Within r²SCAN, Y₂Sc₂AlN₅ (space group C2/m) is found to have a ρ_calc of 4.945 g/cm³, a mean nearest-neighbour distance of 2.183 Å, a cell parameter a of 10.79 Å, a unit cell dimension b of 3.279 Å, a unit-cell parameter c of 8.005 Å and a lattice angle β of the conventional cell of 120.1 degrees.
tin selenide (space group F-43m) was studied in rev-vdW-DF2, where its ρ_calc equals 4.306 g/cm³, its mean nearest-neighbour distance equals 2.914 Å, its cell parameter a equals 6.731 Å and its shortest Sn–X distance (X any atom) equals 2.914 Å. As measured, SnSe (orthorhombic, Pnma) has a density of 6.179 g/cm³ (300 K).